With r²SCAN+rVV10, we obtain for a full inhibitor layer of dichlorodimethylsilane (bound by SiMe2Cl2 → SiC2H6Cl* + Cl*) on clean (100)-oriented TiN surface (supercell area 1.78 nm², surface density 1.7 molecules per nm²) (remark: its electronic state is in doubt) a mean length of the Si-N bonds to the surface of 1.73 Å, a mean length of the Cl-Ti bonds to the surface of 2.67 Å, a mean Bader charge of a molecule's largest adsorbed fragment of 0.77 e and a change in the cell's dipole moment from the uninhibited surface (positive if its positive end points outward) of -0.93 e Å.